DFT (PBEsol) predicts that a (11-20)-oriented Li3LaCSe surface (P3m1) (d_slab = 8.1 Å) has an electron affinity (EA) of 2.15 eV. WC predicts that a (100) film of Mg5ZnO6 (about 13 Å thick, with Sn for the outermost Mg) has an electron affinity (EA) of 3.09 eV. DFT (PBEsol) gives a (001)-oriented Li2HOI surface (Pnma) (d_slab = 9.7 Å) an electron affinity (EA) of 1.96 eV. vdW-DF-C09 predicts that the (11-20) surface of SnGeSeTe (R3m) (6.4 Å film) has an electron affinity (EA) of 4.17 eV. PBE+D3(BJ) gives a nanosheet of 1T-HfSe2 (number of layers: 4) an electron affinity (EA) of 5.08 eV. DFT (PBE) gives a (0001)-oriented ilmenite-type ZnSnO3 surface (R-3) (d_slab = 14.3 Å) an electron affinity (EA) of 5.14 eV. RPBE gives the (010) surface of Pb5S4Se (C2/m) (8.6 Å film) an electron affinity (EA) of 3.15 eV. HSE06@PBE gives a (100)-oriented AlB2N3 surface (I-4m2) (d_slab = 8.1 Å) an electron affinity (EA) of 3.58 eV. PBE+D3(BJ) gives a (001)-oriented clinopyroxene MgGeO3 surface (d_slab = 5.1 Å) an electron affinity (EA) of 3.83 eV. WC gives a (001)-oriented rock-salt ScN surface (Fm-3m) (d_slab = 6.8 Å) an electron affinity (EA) of 3.42 eV. HSE06@PBE gives a (11-20)-oriented BeZn2S2Se surface (P3m1) (d_slab = 3.7 Å) an electron affinity (EA) of 2.70 eV. PBE+D3(BJ) predicts that a (10-10)-oriented slab of AlAs (around 14 Å in thickness) has an electron affinity (EA) of 3.90 eV.